Relaxed structures from a DFT study of Zn on Ga's site at the P core of the 30° Shockley partial in GaP (F-43m)

They can include metastable forms and reference structures, such as a clean host or a free molecule. Learned potentials proposed many of the starting structures, and made any amorphous part.

The defect in the dipole's cell (Ga287P288Zn, net moment 1 μB), relaxed in r2SCAN:
576
Lattice="20.6184 -18.908 0.9328 19.5518 18.908 -0.8187 0 0 15.4207" pbc="T T T"
P 12.015 9.041 -0.344
Ga 27.62 9.834 -0.273
P 16.529 5.89 -0.178
Ga 25.434 6.678 -0.189
P 18.737 9.03 -0.157
P 25.41 9.032 -0.197
Ga 14.258 9.821 -0.228
P 14.284 12.191 -0.204
P 21.066 2.741 -0.064
Ga 16.577 3.528 -0.115
Ga 23.278 3.531 -0.084
P 23.22 5.888 -0.141
Ga 18.757 6.669 -0.143
Ga 20.964 9.813 -0.15
P 20.968 12.173 -0.117
Ga 16.527 12.969 -0.131
Ga 23.189 12.959 -0.143
P 16.589 15.333 -0.051
P 23.212 15.317 -0.07
Ga 21.175 0.383 0.05
Ga 18.833 16.133 -0.023
P 12.452 -0.454 0.123
Ga 14.593 0.374 0.06
Ga 25.822 -2.753 0.24
Ga 12.501 -2.785 0.289
P 28.167 -6.675 0.392
P 30.426 -3.457 0.4
Ga 10.317 -6.045 0.454
Ga 30.407 -5.849 0.485
P 10.352 -3.738 0.465
P 8.071 -6.737 0.573
Ga 5.866 -2.789 0.69
Ga 32.694 -2.706 0.819
P 5.892 -0.415 0.837
Ga 3.753 0.422 0.935
P 39.629 -0.405 1.05
Ga 37.426 0.399 1.104
P 32.86 -0.355 1.209
P 4.059 2.771 1.155
Ga 6.337 3.534 1.214
P 6.386 5.9 1.319
Ga 33.164 3.615 1.439
P 33.202 5.959 1.475
Ga 8.643 6.657 1.495
P 9.205 -0.607 1.633
P 10.981 2.684 1.608
P 30.954 2.889 1.613
Ga 28.755 6.736 1.617
P 28.744 9.078 1.634
Ga 10.894 9.852 1.558
Ga 13.205 3.516 1.718
P 13.158 5.884 1.653
P 26.557 5.905 1.728
Ga 15.394 6.67 1.733
P 15.383 9.036 1.713
Ga 24.298 9.813 1.74
P 17.719 2.743 1.837
P 24.402 2.747 1.846
Ga 26.605 3.546 1.79
P 19.882 5.886 1.793
Ga 22.103 6.67 1.787
P 22.078 9.029 1.774
Ga 17.618 9.817 1.766
P 17.635 12.181 1.799
P 24.294 12.168 1.768
Ga 19.866 12.968 1.819
P 28.888 -0.393 1.904
Ga 19.94 3.527 1.852
P 19.916 15.33 1.898
Ga 22.145 16.13 1.883
P 15.658 -0.402 2.034
P 22.322 -0.406 1.98
Ga 11.315 0.352 1.975
Ga 17.861 0.388 1.996
Ga 24.527 0.389 1.952
P 18.009 -16.142 2.114
Ga 20.237 -15.344 2.084
P 20.234 -3.545 2.109
Ga 15.776 -2.758 2.136
Ga 22.455 -2.763 2.114
P 20.298 -12.984 2.161
Ga 15.868 -12.176 2.219
Ga 22.532 -12.2 2.173
P 15.869 -9.824 2.243
P 22.552 -9.837 2.202
Ga 24.788 -9.058 2.246
Ga 18.091 -9.042 2.202
P 18.068 -6.685 2.186
P 24.778 -6.693 2.222
Ga 20.291 -5.903 2.173
P 13.577 -3.571 2.226
P 26.972 -3.54 2.206
Ga 29.201 -2.718 2.249
Ga 30.941 0.63 2.236
Ga 13.616 -5.92 2.266
Ga 27.013 -5.904 2.292
Ga 9.193 -2.886 2.315
P 29.279 -9.866 2.393
Ga 11.419 -9.068 2.373
P 11.406 -6.723 2.401
P 31.533 -6.671 2.445
Ga 6.958 -5.959 2.514
Ga 33.785 -5.916 2.647
P 6.975 -3.612 2.566
Ga 7.218 0.379 2.637
P 33.839 -3.55 2.726
Ga 36.105 -2.779 2.819
P 2.721 -0.409 2.864
Ga 0.527 0.403 2.913
P 36.335 -0.418 3.018
Ga 34.147 0.37 3.105
P 7.499 2.704 3.134
P 34.25 2.758 3.318
Ga 32.098 6.73 3.423
Ga 9.785 3.433 3.462
P 9.774 5.829 3.454
P 29.86 6.022 3.542
P 12.014 9.038 3.511
Ga 29.882 3.702 3.553
Ga 12.012 6.654 3.555
Ga 14.256 9.821 3.629
Ga 27.632 9.837 3.581
P 14.347 2.736 3.695
P 27.727 2.759 3.705
Ga 16.581 3.522 3.745
P 16.525 5.885 3.678
P 23.228 5.891 3.713
Ga 18.756 6.669 3.712
Ga 25.443 6.685 3.662
P 18.738 9.031 3.697
P 25.417 9.041 3.657
Ga 20.966 9.818 3.705
P 14.278 12.192 3.653
P 20.979 12.18 3.736
Ga 16.521 12.967 3.729
Ga 23.205 12.97 3.711
Ga 27.799 0.379 3.846
P 21.074 2.743 3.789
Ga 23.285 3.532 3.768
P 16.576 15.33 3.815
P 23.256 15.334 3.781
Ga 18.816 16.129 3.839
P 19.012 -0.403 3.915
P 25.609 -0.406 3.915
Ga 14.472 0.383 3.927
Ga 21.215 0.387 3.901
P 21.332 -16.138 4.007
Ga 23.575 -15.343 4.02
Ga 19.116 -2.76 4.029
P 12.23 -0.422 4.035
Ga 16.907 -15.343 4.059
P 16.965 -12.981 4.129
P 23.642 -12.982 4.105
Ga 19.189 -12.193 4.097
P 19.201 -9.832 4.126
Ga 21.43 -9.05 4.126
P 21.413 -6.689 4.109
Ga 16.956 -5.905 4.117
Ga 23.643 -5.911 4.134
P 23.588 -3.551 4.064
P 16.906 -3.55 4.058
Ga 12.444 -2.771 4.136
Ga 25.815 -2.758 4.099
Ga 25.888 -12.205 4.168
P 25.917 -9.836 4.188
Ga 14.763 -9.049 4.185
P 14.743 -6.7 4.177
P 28.171 -6.67 4.245
P 30.44 -3.448 4.244
P 12.548 -9.84 4.268
Ga 28.161 -9.051 4.293
Ga 10.264 -5.898 4.318
Ga 30.412 -5.841 4.335
P 10.224 -3.513 4.333
P 8.063 -6.72 4.429
Ga 5.938 -2.791 4.539
P 6.18 -0.423 4.639
Ga 32.731 -2.739 4.658
Ga 31.009 0.627 4.729
Ga 3.938 0.395 4.752
P 39.578 -0.41 4.929
Ga 37.385 0.401 4.989
P 4.09 2.758 4.999
P 33.06 -0.412 5.051
Ga 6.354 3.525 5.058
P 6.396 5.895 5.162
Ga 33.19 3.62 5.267
P 33.212 5.963 5.33
Ga 8.648 6.653 5.345
P 30.995 2.872 5.427
Ga 10.894 9.853 5.411
P 10.942 2.669 5.498
P 13.149 5.87 5.514
Ga 28.754 6.741 5.493
P 28.744 9.082 5.498
Ga 13.192 3.497 5.592
Ga 26.604 3.549 5.619
P 19.884 5.888 5.646
P 26.556 5.908 5.585
Ga 15.389 6.662 5.59
Ga 22.105 6.671 5.638
P 15.381 9.029 5.566
P 22.077 9.028 5.629
Ga 17.618 9.813 5.621
Ga 24.297 9.81 5.594
P 24.29 12.165 5.628
P 29.073 -0.341 5.747
P 17.728 2.745 5.69
P 24.402 2.748 5.704
Ga 19.947 3.529 5.704
P 17.638 12.177 5.651
Ga 19.87 12.967 5.671
P 19.925 15.33 5.744
Ga 22.154 16.135 5.725
P 15.676 -0.407 5.828
Ga 17.877 0.389 5.813
Ga 24.517 0.39 5.832
Ga 20.229 -15.34 5.943
P 22.316 -0.405 5.855
P 18 -16.139 5.972
P 20.295 -12.98 6.018
Ga 22.528 -12.191 6.03
P 18.07 -6.685 6.048
Ga 20.292 -5.903 6.032
P 13.579 -3.569 6.044
P 20.236 -3.545 5.971
Ga 15.782 -2.763 5.973
Ga 22.456 -2.763 5.974
Ga 11.182 0.358 6.035
Ga 15.875 -12.175 6.072
P 15.874 -9.823 6.104
P 22.552 -9.829 6.057
Ga 18.094 -9.041 6.06
Ga 24.79 -9.049 6.103
P 24.787 -6.683 6.077
Ga 13.621 -5.923 6.103
Ga 27.024 -5.889 6.144
P 26.996 -3.52 6.055
Ga 29.231 -2.683 6.091
P 29.281 -9.869 6.243
Ga 11.421 -9.071 6.195
P 11.41 -6.728 6.194
P 31.531 -6.669 6.3
Ga 6.953 -5.969 6.381
Ga 9.163 -2.887 6.382
Ga 33.782 -5.918 6.51
P 6.952 -3.624 6.459
P 33.831 -3.551 6.6
Ga 36.093 -2.77 6.686
P 2.763 -0.402 6.654
Ga 0.562 0.404 6.723
Ga 7.085 0.405 6.69
P 36.278 -0.404 6.915
Ga 34.083 0.434 7.004
P 7.465 2.736 7.012
P 9.16 -0.596 7.064
P 34.244 2.793 7.18
P 9.766 5.843 7.313
Ga 32.094 6.739 7.274
Ga 9.767 3.455 7.351
Ga 29.891 3.603 7.374
P 29.879 5.956 7.391
Ga 12.009 6.658 7.415
P 12.015 9.041 7.364
Ga 27.621 9.834 7.437
P 16.532 5.894 7.534
Ga 25.435 6.678 7.517
P 25.411 9.033 7.512
Ga 14.259 9.817 7.484
P 14.286 12.186 7.507
Ga 27.898 0.432 7.642
P 14.372 2.738 7.552
P 21.069 2.742 7.646
P 27.715 2.779 7.555
Ga 16.594 3.535 7.599
Ga 23.281 3.533 7.622
P 23.221 5.89 7.568
Ga 18.761 6.673 7.567
P 18.739 9.033 7.553
Ga 20.965 9.815 7.56
P 20.97 12.175 7.593
Ga 16.529 12.966 7.581
Ga 23.191 12.961 7.568
P 23.214 15.32 7.64
P 16.593 15.33 7.662
Ga 18.837 16.131 7.691
P 12.474 -0.443 7.838
P 18.973 -0.4 7.774
P 25.689 -0.393 7.754
Ga 14.629 0.391 7.762
Ga 21.183 0.384 7.76
P 21.343 -16.139 7.852
Ga 16.915 -15.337 7.92
Ga 23.586 -15.345 7.865
P 16.889 -3.544 7.915
P 23.603 -3.542 7.918
Ga 19.103 -2.757 7.884
Ga 25.832 -2.75 7.946
P 16.967 -12.977 7.987
P 23.646 -12.983 7.951
Ga 19.192 -12.19 7.955
Ga 25.894 -12.214 8.018
P 19.206 -9.83 7.983
P 25.918 -9.841 8.04
Ga 14.753 -9.044 8.038
Ga 21.435 -9.046 7.983
P 14.728 -6.691 8.032
P 21.42 -6.686 7.965
Ga 16.946 -5.901 7.973
Ga 23.651 -5.904 7.989
Ga 12.5 -2.806 7.989
P 12.529 -9.818 8.124
Ga 28.161 -9.054 8.145
P 28.168 -6.672 8.099
P 30.424 -3.454 8.103
Ga 10.32 -6.052 8.166
Ga 30.408 -5.848 8.192
P 10.35 -3.74 8.175
P 8.072 -6.735 8.285
Ga 5.869 -2.788 8.403
Ga 32.694 -2.735 8.521
P 5.913 -0.412 8.543
Ga 3.765 0.422 8.642
P 39.641 -0.408 8.77
Ga 37.443 0.4 8.822
P 32.908 -0.375 8.903
P 4.063 2.772 8.864
Ga 6.339 3.537 8.935
P 6.387 5.903 9.028
Ga 33.194 3.627 9.139
P 33.207 5.967 9.183
Ga 8.643 6.662 9.206
P 9.227 -0.598 9.329
P 10.984 2.689 9.335
P 30.973 2.915 9.333
Ga 28.756 6.737 9.323
P 28.745 9.079 9.345
Ga 10.895 9.851 9.267
Ga 13.21 3.521 9.443
P 13.16 5.888 9.366
P 26.558 5.909 9.438
Ga 15.397 6.672 9.448
P 15.385 9.037 9.425
Ga 24.299 9.816 9.449
Ga 26.601 3.552 9.488
P 19.883 5.889 9.503
Ga 22.104 6.673 9.496
P 22.079 9.031 9.484
Ga 17.62 9.817 9.478
P 17.637 12.181 9.511
P 24.297 12.171 9.478
Ga 19.869 12.968 9.531
P 17.722 2.746 9.551
P 24.402 2.748 9.555
Ga 19.942 3.53 9.561
P 19.92 15.33 9.61
Ga 22.149 16.13 9.596
P 15.659 -0.399 9.741
P 22.327 -0.404 9.69
P 28.921 -0.393 9.657
Ga 11.335 0.36 9.714
Ga 17.861 0.39 9.7
Ga 24.534 0.391 9.658
Ga 30.978 0.639 9.743
P 18.016 -16.141 9.824
Ga 20.243 -15.342 9.796
P 20.236 -3.543 9.82
Ga 15.776 -2.756 9.842
Ga 22.458 -2.761 9.824
P 20.3 -12.982 9.873
Ga 15.875 -12.172 9.928
Ga 22.534 -12.198 9.885
P 22.554 -9.835 9.913
Ga 18.094 -9.039 9.913
P 18.07 -6.683 9.898
P 24.782 -6.69 9.933
Ga 20.293 -5.901 9.883
P 13.576 -3.566 9.932
P 26.98 -3.535 9.916
P 15.872 -9.821 9.955
Ga 24.791 -9.055 9.957
Ga 13.616 -5.917 9.971
Ga 27.018 -5.903 10.002
Ga 9.199 -2.882 10.032
Ga 29.219 -2.736 9.97
P 29.278 -9.863 10.098
Ga 11.42 -9.064 10.083
P 11.406 -6.718 10.115
P 31.533 -6.672 10.153
Ga 6.96 -5.955 10.226
P 6.979 -3.606 10.277
Ga 33.786 -5.923 10.357
P 33.839 -3.556 10.435
Ga 7.228 0.393 10.35
Ga 36.106 -2.782 10.53
P 2.734 -0.409 10.574
Ga 0.539 0.403 10.626
P 36.329 -0.418 10.73
Ga 34.154 0.396 10.806
P 7.512 2.714 10.845
P 34.26 2.771 11.027
Ga 32.101 6.732 11.133
Ga 9.805 3.452 11.208
P 9.773 5.844 11.157
P 12.016 9.043 11.22
Ga 29.859 3.705 11.26
P 29.861 6.022 11.251
Ga 12.012 6.66 11.27
Ga 14.257 9.823 11.341
Ga 27.632 9.843 11.29
P 14.346 2.737 11.411
P 27.712 2.771 11.417
P 16.526 5.887 11.391
P 23.227 5.893 11.422
Ga 18.756 6.67 11.423
Ga 25.44 6.689 11.371
P 18.74 9.032 11.408
P 25.417 9.044 11.367
Ga 20.967 9.818 11.416
P 14.279 12.194 11.366
P 20.981 12.181 11.447
Ga 16.522 12.968 11.44
Ga 23.206 12.971 11.423
P 21.071 2.744 11.499
Ga 16.575 3.524 11.458
Ga 23.281 3.535 11.476
P 16.576 15.331 11.526
P 23.26 15.335 11.492
Ga 18.817 16.129 11.549
P 19.002 -0.401 11.624
P 25.61 -0.406 11.624
Ga 14.452 0.377 11.63
Ga 21.205 0.387 11.606
Ga 27.788 0.404 11.566
P 21.335 -16.138 11.718
Ga 23.578 -15.344 11.732
Ga 19.111 -2.758 11.738
P 12.235 -0.403 11.749
Ga 16.924 -15.338 11.77
P 16.967 -12.978 11.841
P 23.644 -12.982 11.815
Ga 19.192 -12.191 11.808
P 19.203 -9.83 11.837
Ga 21.432 -9.048 11.837
P 21.414 -6.688 11.82
Ga 16.953 -5.901 11.827
Ga 23.645 -5.91 11.845
P 16.9 -3.546 11.768
P 23.591 -3.549 11.775
Ga 25.819 -2.761 11.81
Ga 12.445 -2.735 11.838
Ga 25.89 -12.207 11.881
P 25.917 -9.837 11.898
Ga 14.762 -9.044 11.894
P 14.739 -6.694 11.886
P 12.547 -9.838 11.978
Ga 28.161 -9.055 12.003
P 28.169 -6.673 11.956
Ga 10.263 -5.877 12.032
Ga 30.412 -5.858 12.049
P 30.436 -3.465 11.963
P 8.065 -6.714 12.14
P 10.226 -3.493 12.055
Ga 5.942 -2.788 12.254
Ga 32.718 -2.759 12.362
P 6.191 -0.423 12.352
Ga 3.95 0.394 12.464
P 39.575 -0.409 12.638
Ga 30.967 0.637 12.641
P 33.019 -0.41 12.72
Ga 37.38 0.403 12.702
P 4.093 2.758 12.71
Ga 6.358 3.52 12.773
P 6.399 5.892 12.873
Ga 33.2 3.623 12.979
P 33.208 5.965 13.041
P 30.985 2.9 13.138
Ga 8.651 6.656 13.055
Ga 10.895 9.852 13.124
P 10.93 2.662 13.185
P 13.152 5.875 13.223
Ga 28.75 6.745 13.203
P 28.743 9.084 13.206
Ga 13.151 3.497 13.293
Ga 26.59 3.557 13.338
P 26.552 5.913 13.294
Ga 15.387 6.665 13.301
Ga 22.103 6.67 13.349
P 15.383 9.033 13.278
P 22.076 9.027 13.339
Ga 17.619 9.814 13.332
Ga 24.296 9.81 13.305
P 24.289 12.163 13.339
P 17.723 2.744 13.401
P 24.392 2.748 13.412
Ga 19.942 3.527 13.415
P 19.882 5.886 13.357
P 17.639 12.178 13.362
Ga 19.871 12.968 13.381
Ga 22.155 16.135 13.435
P 15.662 -0.403 13.541
P 29.022 -0.363 13.472
Ga 17.861 0.387 13.525
Ga 24.499 0.39 13.537
P 19.925 15.33 13.455
P 22.301 -0.407 13.558
P 18.001 -16.139 13.686
Ga 20.232 -15.341 13.655
P 20.295 -12.98 13.729
Ga 22.529 -12.192 13.741
Ga 20.289 -5.903 13.742
P 20.23 -3.545 13.681
Ga 15.77 -2.757 13.683
Ga 22.451 -2.764 13.683
Zn 11.164 0.363 13.739
Ga 15.875 -12.173 13.784
P 15.871 -9.821 13.814
P 22.552 -9.83 13.768
Ga 24.791 -9.051 13.814
Ga 18.092 -9.04 13.771
P 18.066 -6.684 13.758
P 24.785 -6.685 13.788
Ga 13.616 -5.909 13.812
P 13.568 -3.559 13.752
P 26.991 -3.525 13.771
Ga 29.232 -2.713 13.818
Ga 11.419 -9.066 13.905
P 11.408 -6.723 13.903
Ga 27.023 -5.896 13.858
P 29.281 -9.867 13.954
P 31.531 -6.672 14.014
Ga 6.951 -5.967 14.092
Ga 9.154 -2.849 14.111
Ga 33.78 -5.912 14.22
P 6.953 -3.626 14.171
P 33.822 -3.541 14.312
Ga 36.087 -2.769 14.394
P 2.762 -0.401 14.362
Ga 0.561 0.403 14.43
Ga 7.095 0.384 14.418
P 36.243 -0.4 14.612
Ga 34.036 0.437 14.737
P 7.462 2.727 14.723
P 9.165 -0.578 14.799
P 34.233 2.794 14.897
Ga 9.77 3.453 15.021
P 9.763 5.845 15.025
Ga 32.09 6.737 14.99
Ga 29.874 3.607 15.115
P 29.873 5.959 15.098
Ga 12.006 6.658 15.12
P 14.358 2.729 15.251
P 27.7 2.778 15.263
Ga 27.853 0.429 15.375
P 18.965 -0.401 15.485
P 25.654 -0.397 15.454
P 21.342 -16.14 15.564
Ga 16.908 -15.339 15.632
Ga 23.586 -15.347 15.574
P 16.883 -3.542 15.624
P 23.595 -3.546 15.627
Ga 19.097 -2.757 15.594
P 16.963 -12.979 15.698
P 23.647 -12.985 15.661
Ga 19.189 -12.192 15.666
Ga 25.896 -12.216 15.727
P 19.204 -9.832 15.693
Ga 14.75 -9.041 15.749
Ga 21.432 -9.048 15.693
P 14.723 -6.687 15.741
P 21.417 -6.688 15.675
Ga 16.941 -5.899 15.684
Ga 23.647 -5.907 15.7
P 12.527 -9.819 15.832
P 25.918 -9.844 15.751
Ga 28.161 -9.057 15.857
